Calculated properties

Within HSE06, the (110) surface of BeTlCl3 in C2/m (6.8 Å film) is found to have a calculated band gap of 5.57 eV.
Within HSE06, a (100) film of Cu₈Al (thickness ≈ 8 Å, indexed as {110} in the underlying cubic cell, Ni substituted for the outermost Cu) is found to have a calculated band gap of 0.00 eV.
ZrFe₄SiGe in Cmmm was studied in PBEsol+SOC, where its calculated band gap equals 0.00 eV.
an Ir₂In₃(0001) slab in P3̄m1 (5.5 Å thick layer) was studied in HSE06, where its calculated band gap equals 0.00 eV.
Within rev-vdW-DF2, a CuAl₂Se₃I(010) slab in Cm (7.8 Å thick layer) is found to have a calculated band gap of 0.90 eV.
Within r2SCAN+D3(BJ), a LiAlSi₂O₆(001) slab in C2/c (7.4 Å thick layer) is found to have a calculated band gap of 3.83 eV.
a Mg₅S₄Se(100) slab in I4/mmm (3.7 Å thick layer) was studied in HISS, where its calculated band gap equals 3.06 eV.
a Hf₂PdAu₃(110) slab in P4mm (7.4 Å thick layer) was studied in HSE06, where its calculated band gap equals 0.00 eV.
Within HSE06+D3(BJ), O3-CoO₂ (remark: doubtful) is found to have a calculated band gap of 2.39 eV.
A sheet of As₂SSe₂ in R3̄m (3-layer-thick film) was studied in HSEsol, where its calculated band gap equals 1.00 eV. In the lab, bulk As2SSe2 (amorphous) shows an optical gap of 1.62 eV (298 K, glass; edge at 15% transmission, 0.178 cm thick (absorption about 8 cm-1), optical transmission).
Within GGA-PBEsol, a Zr₄TiZn(100) slab in Cmmm (10.8 Å thick layer) is found to have a calculated band gap of 0.00 eV.
Within HSE06, Ag₇Au₂Cu in Pm is found to have a calculated band gap of 0.00 eV.
an Ag₄Cu(110) slab in P4/mmm (8.1 Å thick layer) was studied in r2SCAN+D3(BJ), where its calculated band gap equals 0.00 eV.
Within HSE06, the (010) surface of Ti3C2O in C2/m (13.6 Å film) is found to have a calculated band gap of 0.00 eV.
Within HSE06, a WNiSi(001) slab in Pnma (10.4 Å thick layer) is found to have a calculated band gap of 0.00 eV.
Ba₄GaO in Pmn2₁ was studied in optB88-vdW, where its calculated band gap equals 0.00 eV.
a FrTl₂Cl₃(100) slab in I4/mmm (7.0 Å thick layer) was studied in N12-SX, where its calculated band gap equals 3.74 eV.
The (11-20) surface of LaCrAs2 in R-3m (4.0 Å film) was studied in WC, where its calculated band gap equals 0.00 eV.
Li₅CuO₄ in C2/m was studied in GW (G0W0@r2SCAN), where its calculated band gap equals 3.37 eV.
Within HSE06, a TaV₂Fe₃(110) slab in P4/mmm (9.9 Å thick layer) is found to have a calculated band gap of 0.00 eV.
A sheet of ScSe₂ in P1̄ (layer number N = 1) was studied in HISS+SOC, where its calculated band gap equals 2.97 eV.
Within HSE06, BaNi2Si in Pmmn is found to have a calculated band gap of 0.00 eV.
A sheet of Sn₂ZrF₈ in C2/m (2-layer-thick film) was studied in LDA, where its calculated band gap equals 4.08 eV.
Within HSE06, a La₅YAg₄(110) slab in P4/mmm (10.6 Å thick layer) is found to have a calculated band gap of 0.00 eV.
Mo3Ga3B in Imm2 was studied in HSE06, where its calculated band gap equals 0.00 eV.
FeRu₃Al₁₂ in Amm2 was studied in GGA-PBEsol, where its calculated band gap equals 0.00 eV.
Within LAK, Ba₂RhAgN in P4/mmm is found to have a calculated band gap of 0.00 eV.
Within HSEsol, Hf₂AlN MAX phase is found to have a calculated band gap of 0.00 eV.
Within HISS, a BaAg₂SiSe₂Te₂(100) slab in C2 (3.7 Å thick layer) is found to have a calculated band gap of 2.77 eV.
MnFe₂Ni₂ in R3̄m was studied in GGA-PBEsol, where its calculated band gap equals 0.00 eV.
CuInSn in F-43m was studied in HSE06, where its calculated band gap equals 0.00 eV.
Within HSE06, the (11-20) surface of NiAuSn6 in R-3 (12.7 Å film) is found to have a calculated band gap of 0.00 eV.